r2SCAN meta-GGA gives orthorhombic ZnGaAsS (space group No. 31) an energy of formation of -0.68 eV per atom. HSE06 with spin-orbit coupling where it matters, at 300 K gives AgZnInTe3 (space group Cm) a density-of-states mass of the holes in HSE06 of 0.40 mₑ.